Computed values

compound, symmetry, functional, crystal lattice energy calculated with CCSD(T) [kJ/mol]
carbon ditelluride, "Cmce, #64", "CCSD(T) on pairs of molecules (with Hartree-Fock, MP2 and D4 for the rest)", 96.6